Simulation summary

DFT-r2SCAN gives a Ga atom (bonded to 5 O; 3.83 Å from the defect) at interstitial H (charge +1; as a hydroxyl; nearest metals Ga at 2.4 Å, Ga at 2.5 Å, Ga at 2.5 Å, Ga at 2.6 Å and In at 3.2 Å) in amorphous ternary oxide containing indium and gallium in a mole ratio of 1 to 1 (remark: such values missed their lab check; a learned potential made the glass) a C_Q(⁷¹Ga) of 16.7 MHz and a η (EFG) of 0.28.

harmonic transition-state theory on optB88-vdW//rev-vdW-DF2 predicts that the reaction NiCp(NO)* → Ni(Cp)* + NO* on Al/Ni-terminated NiAl(110) precovered with 22.4 Ni per nm² (0.94 nm² surface supercell) (remark: the same calculation in rev-vdW-DF2 missed its lab check on clean surfaces' barriers; the surface itself rearranges; the layer rearranges into a higher form than its reference, and a lower one may exist; an adsorbed state may be short-lived; may be too fast, as any rise to the separated fragments isn't counted) has a log10(k_f/s⁻¹) at 200 °C of 7.3, a log10(k_f/s⁻¹) at 300 °C of 8.2 and a log10(k_f/s⁻¹) at 400 °C of 8.7.